Calculated properties

## Zr2GaSb3 (P-4m2)
SevenNet-0 (machine-learned potential) results
shear modulus (Hill average): 14.30 GPa
Young's modulus (Hill average): 40.78 GPa
elastic constant C11: 112.1 GPa
elastic constant C12: 86.64 GPa
elastic constant C13: 69.86 GPa
elastic constant C33: 151.3 GPa

## Ta2NbWRu2 (Cmmm), 15 GPa
DFT (PBEsol) results
lowest optical phonon at the zone centre (negative if imaginary): 112.2 cm⁻¹

## BaYAgSTe2 (Cmcm)
RS-DDH results
theoretical band gap: 1.46 eV

## Ba2RuZnO6 (Fm-3m)
DFT (r2SCAN) results
remark: not the ground state
density of states within about 0.2 eV of the Fermi level: 0.503 states/eV per atom
spin polarisation near the Fermi level: 100 %
largest spin moment on one atom: 1.189 μB

## MgScPtAu (F-43m)
DFT (r2SCAN) results
energy of formation: -0.95 eV/atom

## PdIn2F6 (Fm-3m)
WC results
theoretical smallest direct gap: 0.848 eV

## Zr2ZnN (C2/m)
PET-OMat-S (machine-learned potential) results
volume: 16.3 Å³/atom

## Mg2Zn3S4Se (Imm2)
DFT (PBEsol) results
energy of formation: -1.01 eV/atom

## SbGa3Se4Te2 (Cm)
DFT (r2SCAN) results
theoretical band gap: 0.95 eV

## Sr2Ca2SbBiO (I4mm), -1% uniaxial deformation along [001]
r2SCAN+D4+SOC results
volume: 27.8 Å³/atom

## AgCuGa (Cc)
DFT (LDA) results
density of states within about 0.2 eV of the Fermi level: 0.284 states/eV per atom

## Ag2HgGeSSe3 (Cm), +1% (001) biaxial strain
PET-OMAD-S (machine-learned potential) results
volume: 25.0 Å³/atom

## Ca4Mn4Sn3Ge (I4mm)
DFT (PBEsol) results
remark: not the ground state
net moment: 1.16 μB/atom

## Sc2AlN3 (Pmmm)
DFT (LDA) results
remark: without LO-TO splitting
top optical phonon: 746 cm-1

## Sr4GeTeI2 (P2/m), +1.5% uniaxial deformation along [100]
DFT (PBEsol) results
volume: 37.3 Å³/atom

## AgCuTlInTe4 (I-4)
hybrid DFT (HSE06) results
remark: doubtful: the gap is so narrow that the bands may be inverted
hole mass (harmonic mean over directions): 0.081 m_e